First-principles data

BiS3Sb (R3m, no. 160) was studied in r2SCAN+D3(BJ) (remark: doubtful: it includes the strain energy of another functional's geometry), where its ΔEf equals -0.4 eV/atom.
Within GGA-PBE, AuCuSn2 (Imm2, no. 44) (remark: doubtful: it includes the strain energy of another functional's geometry) is found to have a ΔEf of 0.0 eV/atom.
GeS4Sn (I-4, no. 82) was studied in PBE+D3(BJ) (remark: doubtful: it includes the strain energy of another functional's geometry), where its ΔEf equals -0.4 eV/atom.
Al3Ga3InP7 (Cm, no. 8) was studied in GGA-PBEsol, where its ΔEf equals -0.4 eV/atom.
Within GGA-PBE, polar orthorhombic O2Zr is found to have a ΔEf of -3.4 eV/atom. Experiment gives O2Zr (monoclinic, P21/c) a formation enthalpy of -1100.6 kJ/mol (298 K).
HgLiTe (Pnma, no. 62) was studied in PET-OMAD-S (machine-learned potential), where its ΔEf equals -0.4 eV/atom.
Within SevenNet-l3i5 (machine-learned potential), GeSiTi (C2/c, no. 15) is found to have a ΔEf of -0.5 eV/atom.
Al8In2P5Sb5 (Cm, no. 8) was studied in revPBE (remark: doubtful: it includes the strain energy of another functional's geometry), where its ΔEf equals -0.3 eV/atom.
Within r2SCAN+D3(BJ), Bi4Sb2Te9 (C2/m) is found to have a ΔEf of -0.2 eV/atom.
An ultrathin sheet of BrCY (C2/m, no. 12) (1 layer) was studied in SevenNet-l3i5 (machine-learned potential) (remark: doubtful: it includes the strain energy of another functional's geometry), where its ΔEf equals -1.2 eV/atom.
YZrCl2 (R3m) was studied in optB88-vdW (remark: doubtful: it includes the strain energy of another functional's geometry), where its ΔEf equals -1.5 eV/atom.
Within GGA-PBEsol, LuO14Sc5Ta2 (C2, no. 5) is found to have a ΔEf of -3.4 eV/atom.
AsGa2In4P3Sb2 (Cm, no. 8) was studied in MACE-MPA-0 (machine-learned potential), where its ΔEf equals -0.2 eV/atom.
Al4BaGe4Zr (P2/m, no. 10) was studied in vdW-DF-C09, where its ΔEf equals -0.3 eV/atom.
InGaSb2 (P3m1) was studied in GGA-PBE, where its ΔEf equals -0.1 eV/atom.
Within GGA-PBE, HfO6Ta2 (P-3m1, no. 164) (remark: doubtful: it includes the strain energy of another functional's geometry) is found to have a ΔEf of -2.8 eV/atom.